DFT results

bare Pt(111) versus amorphous Si3N4 with 4.3 NH2 and 4.3 NH per nm², initial uptake of tris(acetylacetonato)ruthenium with no inhibitor, precursor at 10 Pa by transition-state theory on optB88-vdW//r²SCAN+rVV10 (no better than guessing on published processes) (remark: r2SCAN+rVV10 missed its lab check on sticking probabilities; first steps on ideal surfaces, not a film's selectivity; one patch of a glass that a learned potential made; the limits are for a further step that takes 1 s or no time; the slab has a lower form; this approach missed its lab check on selectivity; uptake on Pt(111) may be too high) => lower limit of log10 of the uptake-rate ratio Pt(111)/Si3N4 at 350 °C 8.5, upper estimate of log10 of the uptake rate on Pt(111) relative to Si3N4 at 350 °C 9.6